First-principles data

Task: estimate the r²SCAN+rVV10//rev-vdW-DF2 result for the (CH3)3CNH adsorbate on Mo(111) (remark: the same calculation in rev-vdW-DF2 missed its lab check).
Answer: ΔE_form with CH4, NH3 and H2 gases as the energy reference 1.11 eV

Task: estimate the DFT (r2SCAN) result for S(O) in GaInO4Zn (P2/m, #10) (Ga and Zn ordered in rows, charge 0, on the O site with 1 Ga at 1.94 Å and 3 In at 2.21 to 2.23 Å).
Answer: Bader atomic charge at a single Ga site (distance to defect centre: 2.2 Å) 1.83 e, In Bader charge averaged over 3 atoms located 2.5 Å from the center of the defect 1.86 e, O Bader charge averaged over 5 atoms located 3.0 Å from the center of the defect -1.29 e, Bader atomic charge at a single O site (distance to defect centre: 3.1 Å) -1.30 e, O Bader charge averaged over 5 atoms located 3.3 Å from the center of the defect -1.29 e and Bader atomic charge at a single O site (distance to defect centre: 4.2 Å) -1.31 e

Task: estimate the transition-state theory with Eckart tunneling on ωB97M-V//ωB97X-D3(BJ) result for the gas-phase ligand-exchange reaction MoCl5 + BH3 → MoHCl4 + BH2Cl (remark: not checked against measurements; in ωB97M-V at 300 °C it's limited by collisions, so only an upper bound; overstated, as the saddle lies below the reactants).
Answer: base-10 logarithm of the limiting high-pressure rate constant k_∞ in cm³ molecule⁻¹ s⁻¹ at 100 °C -9.2, base-10 logarithm of the limiting high-pressure rate constant k_∞ in cm³ molecule⁻¹ s⁻¹ at 200 °C -9.2, base-10 logarithm of the limiting high-pressure rate constant k_∞ in cm³ molecule⁻¹ s⁻¹ at 300 °C -9.2 and base-10 logarithm of the limiting high-pressure rate constant k_∞ in cm³ molecule⁻¹ s⁻¹ at 400 °C -9.3

Q: What does HSE06 ΔSCF on r²SCAN geometries give for Sb on Y's site in cubic Y2O3 (Ia-3) (charge +2, on the Y site with 6 O at 2.28 Å, atom: O with 1 Sb at 2.03 Å and 3 Y at 2.35 to 2.43 Å, 2.0 Å from the defect) (remark: such values missed their lab check)?
A: The O 1s BE shift vs. pristine crystal is 1.35 eV.